Q: What does HISS + transition-state theory with a kT/h prefactor give for a Si dangling bond (backed by two Si and one Ge, a model of the Pb1 centre) near the interface of SiO<sub>2</sub> on pseudomorphic Si<sub>0.5</sub>Ge<sub>0.5</sub>(001) with the in-plane lattice constant of Si (1.0 Å into the Si0.5Ge0.5 from interface 1, total charge 0, reaction: Si• + NH3 → Si-NH2 + H) (remark: one path at one site in one model; the bonds that change differ from those named; the released atom ends up bonded, not free; not checked against measurements)?
A: The log10 of the zero-point-corrected forward rate per second (at 125 °C) is -8.3 and the log10 of the zero-point-corrected forward rate per second (at 400 °C) is 0.6.

Q: What does PBEsol ΔSCF on r2SCAN+rVV10 geometries give for a C atom (in C2H5; bonded to 3 H and C) of reacted GaEt3 (split into C4H10Ga (on As) and C2H5 (on Ga)) on clean (110) surface of GaAs (surface coverage 0.74 nm⁻²) (remark: its lab check passed, but had no case like this; other products may be lower)?
A: The core-level C 1s binding energy (from the vacuum level of the adsorbate-free surface, calibrated to one measured line) is 289.28 eV.

Task: estimate the rev-vdW-DF2//r2SCAN+rVV10 result for the ligand transfer F* + GeCl4 → Cl* + GeFCl3, which hands Cl to a top Mg atom (originally bonded to 5 F) on MgF<sub>2</sub>(110) (cell area 1.58 nm²) (remark: r2SCAN+rVV10 missed its lab check on barriers; the ligand ends on another atom; the products lie above the transition state; the saddle covers only part of the step).
Answer: overall barrier (largest rise from any state to a later one, desorption included) 1.13 eV

Task: estimate the r2SCAN+rVV10//rev-vdW-DF2 result for the reaction step from WF<sub>6</sub>* and Si(CH<sub>3</sub>)<sub>3</sub>* to WF<sub>5</sub>* and SiF(CH<sub>3</sub>)<sub>3</sub>* on the W(110) facet (remark: the same calculation in rev-vdW-DF2 missed its lab check; an adsorbed state has a lower form, perhaps behind a barrier; the path may rise further; a lower path, on which other bonds change too, may exist; only an estimate, as no saddle converged; further bonds break past the saddle).
Answer: activation barrier from the separately adsorbed reactants 0.68 eV

Task: estimate the HSE06 ΔSCF on r2SCAN+rVV10 geometries result for a surface Hf atom (bonded to 5 O and F, and to 2 F of the adsorbate; 1.4 Å below the adsorbate-free surface's top heavy atom) beside reacted F2 (split into 2 × F (on Hf)) on fluorinated monoclinic HfO2(001), with 7.6 bridging F per nm² (coverage 0.95 per nm²) (remark: its lab check passed, but had no case like this; one of several forms of this termination; the surface is metastable, as it has a lower form; other products may be lower; less sure for a transition metal in a compound).
Answer: core-level Hf 4f7/2 binding-energy shift (relative to the substrate's own line) 0.18 eV

Q: What does RPBE//rev-vdW-DF2 give for the surface reaction HfNI<sub>3</sub>_ads → HfI<sub>3</sub>_ads + N_ads on HfN(100) terminated by both Hf and N atoms (remark: this method puts whole depositions too far uphill)?
A: The reaction energy (each species adsorbed separately) is 2.76 eV.

Q: What does PBEsol give for a freestanding (111) thin film (t = 4 nm) of cobalt metal in Fm-3m (20-layer slab) (remark: this method missed its lab check on elements' work functions)?
A: The work function is 5.18 eV.

Task: estimate the one-shot HSE06 on r2SCAN+rVV10 orbitals and geometries result for C2/m β-Ga<sub>2</sub>O<sub>3</sub> as a free-standing (100) film of 6 cation layers (2×1 surface cell of 35 Å² with 1 Sc on Ga sites in the second cation layer from the surface, unterminated, Miller indices referred to a 12.2 × 3.0 × 5.8 Å cell) (remark: not checked against measurements).
Answer: solution energy (taking up bixbyite Sc2O3 and giving off β-Ga2O3) 0.166 eV per Sc

Q: What does rev-vdW-DF2 give for MoI<sub>4</sub>* on Si-terminated tetragonal MoSi<sub>2</sub>(112) with I* preadsorbed at 5.6 nm⁻² (A = 1.24 nm²) (remark: the surface itself rearranges; an adsorbed state may be short-lived; the search may have missed a lower arrangement of the layer)?
A: The net Bader charge on the adsorbate is 0.05 e, the work function change on adsorption is -0.15 eV and the highest harmonic wavenumber of the adsorbate is 262 cm-1.

Q: What does r2SCAN give for a Ga atom (bonded to 4 O; 3.81 Å from the defect) at an O vacancy (charge +2; the missing O was bonded to 1 Ga and 3 Zn; nearest metals Zn at 2.5 Å, Zn at 2.7 Å, Zn at 2.8 Å, Zn at 2.9 Å and Ga at 3.0 Å) in amorphous Ga-Zn oxide (Ga:Zn = 1:2) (remark: not checked against measurements; a learned potential made the glass; includes a lasting rearrangement of the glass; without the cell's charged background, about 0.2 eV higher per unit of positive charge; with the core hole its sign may differ)?
A: The initial-state Ga 1s binding-energy shift (relative to its element's mean in the defect-free film) is -0.23 eV and the initial-state Ga 1s binding-energy shift (relative to the same atom without the defect) is 0.08 eV.

Q: What does r2SCAN give for Ag<sub>Nb</sub> in niobium(III) nitride in P-6m2 (remark: not checked against measurements)?
A: The solution energy (against bulk Ag and bulk Nb) is 5.14 eV.

Q: What does r2SCAN give for a V_Si defect in the near-interface region of SiO<sub>2</sub>-on-Si<sub>0.75</sub>Ge<sub>0.25</sub>(110) with Si<sub>0.75</sub>Ge<sub>0.25</sub> pseudomorphically strained to Si (distance into Si<sub>0.75</sub>Ge<sub>0.25</sub> from interface 2: 2.6 Å, first coordination shell of 2 Ge and 2 Si) (remark: one site in one model; shallow levels aren't counted; includes a wider rearrangement of the stack)?
A: The stable charge with the Fermi level at the VBM of Si0.75Ge0.25 is 0.00 e and the stable charge with the Fermi level at the CBM of Si0.75Ge0.25 is -1 e.

Task: estimate the rev-vdW-DF2 with HSE06 band edges result for Sb<sub>Al</sub> in AlGa<sub>3</sub>P<sub>4</sub> in P-43m (atomically ordered alloy, each species in equilibrium with its pure elemental phase) (remark: not checked against measurements).
Answer: formation energy with Fermi level in mid gap 3.37 eV and most stable charge with Fermi level in mid gap 1 e

Q: What does r2SCAN give for near-interfacial V_O in an amorphous HfO<sub>2</sub>/Al<sub>2</sub>O<sub>3</sub> bilayer, both layers amorphous (0.9 Å from interface 1 on the amorphous Al<sub>2</sub>O<sub>3</sub> side) (remark: one site in one model; shallow levels aren't counted; a lower structure may be missing)?
A: The stable charge with the Fermi level at the VBM of amorphous HfO2 is 2 e and the stable charge with the Fermi level at the CBM of amorphous HfO2 is 0.00 e.

Task: estimate the PBEsol on r2SCAN geometries result for Li<sub>i</sub> in tungsten hemicarbide in P-31m (remark: not checked against measurements).
Answer: solution energy (against bulk Li) 2.72 eV

Q: What does HSE06 give for Os<sub>Ti</sub> in rutile (titanium(IV) oxide) (charge -1, spin 1/2, about C2h symmetry, nucleus: O with 3 Ti at 1.95 to 1.96 Å, 4.09 Å from the atom with the most spin, mean of 4 alike)?
A: The isotropic ¹⁷O hyperfine coupling a is -0.21 MHz, the axial ¹⁷O hyperfine coupling b (A∥ = a + 2b) is -0.36 MHz, the quadrupole coupling eQVzz/h of ¹⁷O is 1.72 MHz, the field-gradient asymmetry η is 0.79, the net spin on the atom (in its Voronoi cell) is 0.002 electrons and the net p spin on the atom (in its PAW sphere) is 0.001 electrons.

Q: What does r2SCAN give for Hf<sub>Zr</sub> in zirconium boride in P6/mmm (remark: not checked against measurements; may not be converged with the cell's size)?
A: The solution energy (against bulk Hf and bulk Zr) is 0.00 eV.

Q: What does r2SCAN give for the 11 O atoms (those within 4 Å of the defect) at an O vacancy (charge +2; the missing O was bonded to 4 Zn; nearest metals Zn at 1.9 Å, Zn at 1.9 Å, Zn at 2.1 Å, Zn at 2.3 Å and Zn at 3.4 Å) in amorphous indium-zinc oxide (1:5 In:Zn) (remark: not checked against measurements; a learned potential made the glass; includes a lasting rearrangement of the glass; without the cell's charged background, about 0.2 eV higher per unit of positive charge)?
A: The mean initial-state O 1s binding-energy shift (relative to the same atoms without the defect) is 0.21 eV.

Q: What does RPBE ΔSCF on r2SCAN+rVV10 geometries give for an N atom (bonded to 2 C and Si, and to Cu of the surface) of intact adsorbed SiMe3(NMe2) on bare Cu(100) (coverage 0.99 per nm²) (remark: not checked against measurements; the hole is probably overscreened in this small cell)?
A: The core-level N 1s binding-energy shift (relative to N bonded to 2 C and Si in gaseous SiMe3(NMe2), after adding the adsorbate-free surface's work function) is -0.04 eV.

Q: What does PBEsol ΔSCF on r2SCAN geometries give for the Al<sub>Zr</sub>-Ga<sub>Zr</sub> complex in monoclinic zirconium(IV) oxide (charge 0, atom: Ga with 5 O at 1.87 to 2.31 Å, part of the defect) (remark: such values missed their lab check, which had only other elements)?
A: The core-level Ga 2p binding-energy shift (relative to Ga on Zr's site at charge -1) is 0.38 eV.

Task: estimate the HSE06 on r2SCAN geometries result for Zn2SnO4 (P4122) with Si on 6.25% of the Zn sites (1.5×10²¹ cm⁻³) (periodic array of neutral dopants, site beside 4 O, at the undoped r2SCAN lattice, site symmetry 2, no spin-orbit coupling) (remark: not checked against measurements; another form is close in energy, and other methods may prefer it).
Answer: Fermi level above the conduction band edge 2.011 eV

Q: What does HSE06-D3(BJ)//r2SCAN+rVV10 give for the etch step *PH2 + *PH → *P + PH3(g) (PH3 forming from PH2 and a neighbouring PH; once the site has reacted with 3 HBr) on clean (110) surface of InP (cell area 1.47 nm²) (remark: not checked against measurements; a better way to the gas may need less; a higher saddle may lie on the way; other bonds change too; the initial surface may have a lower form; the reference surface relaxed to a lower form; the saddle covers only a later part of the step)?
A: The overall barrier (largest rise from any state to a later one, desorption included) is 1.94 eV.

Task: estimate the LAK on r2SCAN geometries result for an In atom (bonded to 6 O; 3.97 Å from the defect) at an O vacancy (charge +2; the missing O was bonded to 2 In and 2 Ga; nearest metals Ga at 2.2 Å, In at 2.4 Å, In at 2.5 Å, Ga at 3.0 Å and Ga at 3.3 Å) in amorphous In-Ga-Zn-O (In:Ga:Zn = 2:3:1) (remark: such values missed their lab check, which had only other elements; a learned potential made the glass).
Answer: quadrupole coupling C_Q of ¹¹⁵In -218 MHz

Q: What does r2SCAN-D4/SMD//B3LYP-D4 give for Ge-Ge bond cleavage by F⁻ in the germanium cluster model Ge(GeH<sub>3</sub>)(OH)<sub>2</sub>-GeH<sub>3</sub> in water (6 additional explicit H₂O, etchant at 1 mol L⁻¹, associative reaction path) (remark: this method missed its lab check)?
A: The Gibbs energy of the product complex relative to the separated reactants (25 °C) is 29.2 kJ/mol.

Q: What does rev-vdW-DF2 give for an ordered monolayer of the amine C10H6F17N (R-NH2 → RNH2*, R = 1H,1H,2H,2H-perfluorodecyl) on clean Rh(111) single-crystal surface (2.68 molecules/nm², 1 per cell) (remark: this kind of calculation missed its lab check; such changes were mostly too negative)?
A: The change in work function on coating is -1.42 eV.

Q: What does PBEsol ΔSCF on HSE06 geometries give for a Hf atom (bonded to 6 O at 2.03 to 2.58 Å and 1 N at 2.14 Å; bonded to the added N; 0.8 Å into the orthorhombic Hf0.5Zr0.5O2 from the interface) at an O vacancy with added N (charge +1; 0.6 Å into the orthorhombic Hf0.5Zr0.5O2 from the interface) in a stack of Hf<sub>0.5</sub>Zr<sub>0.5</sub>O<sub>2</sub> (orthorhombic, (100) orientation) on SiO<sub>2</sub> (amorphous) (remark: atoms' shifts narrowly missed their lab check; one small model of the interface; the alloy is an ordered stand-in; includes a wider rearrangement of the stack; the frozen core made Hf's shifts 21% too large in test molecules)?
A: The core-level Hf 4f binding-energy shift (relative to the same atom without the defect) is -0.04 eV, the initial-state part of the Hf 4f shift (relative to the same atom without the defect) is 0.11 eV and the final-state (screening) part of the Hf 4f shift (relative to the same atom without the defect) is -0.15 eV.

Q: What does r2SCAN+rVV10 give for the reaction B-O-H* + TiCl4 → B-O-TiCl3* + HCl (next cycle's ligand exchange; following O-H* + BCl3 → O-BCl2* + HCl and then O-BCl2* + H2O → O-BCl(OH)* + HCl and then O-BCl(OH)* + H2O → O-B(OH)2* + HCl; the grafted B is bonded to one O of the surface) on α-cristobalite SiO2(101) with 4.9 single silanols per nm² (1.63 nm² cell)?
A: The highest occupied level of the slab (before the step, relative to vacuum) is -8.05 eV, the lowest unoccupied level of the slab (before the step, relative to vacuum) is -1.42 eV and the change in the cell's outward dipole (at the transition state, from the surface before the step) is -0.41 e Å.

Task: estimate the r2SCAN on r2SCAN+rVV10 geometries result for a surface Ti atom (bonded to 5 N, and to Cl of the adsorbate; 0.1 Å below the adsorbate-free surface's top heavy atom; one of 2 alike) beside the adsorbed product of the step BCl3 → BCl2* + Cl* on bare TiN(100) (coverage 0.86 per nm²) (remark: the product may have lower forms).
Answer: Bader charge of Ti (ground state) 1.84 e and Bader charge of Ti (with the core hole, counting its charge) 1.46 e

Q: What does rev-vdW-DF2//r2SCAN+rVV10 give for the removal of one surface atom as SrF2(g) on tetragonal SrTiO<sub>3</sub>(001) (TiO<sub>2</sub> termination), clean at the outset, carrying 14.9 adsorbed HF per nm² (cell area 1.21 nm²) (remark: not checked against measurements; a rebuilt layer, which a real surface needn't reach; an upper bound)?
A: The removal energy (at the easiest site found, with any ligands taken from the surface) is 4.48 eV.

Task: estimate the r2SCAN+rVV10 result for a slab of hexagonal wurtzite Ga<sub>0.67</sub>Sc<sub>0.33</sub>N(0001) in contact on both sides with the (0001) surface of short-circuited hafnium electrodes (8 cation planes thick, ordered alloy with zigzag chains of the rarer cation, hcp Hf strained to fit the film, single domain, at the interface that the polarization points toward) (remark: not checked against measurements; an interface reacted; the film reconstructed here).
Answer: distance from the film's outermost cations to the electrode's first plane 2.27 Å, buckling of the electrode's first plane 0.59 Å, Bader charge of the nearer half of the electrode 21.57 e/nm², mean Bader charge of the film's outermost N -1.76 e and greatest height of the film's N beyond its outermost cations 3.15 Å

Task: estimate the r2SCAN result for Mn<sub>V</sub> in divanadium nitride in P-31m.
Answer: Bader charge of Mn 0.52 e, magnetic moment of Mn 2.86 μB, relaxation volume 0.4 Å³ and shortest Mn-N distance 1.96 Å

Q: What does r2SCAN give for vacancy-mediated Pt diffusion in niobium subnitride in P-31m (substitutional on the Nb site, paired with V_Nb) (remark: this method missed its lab check)?
A: The activation energy of diffusion at a fixed vacancy concentration is 2.84 eV.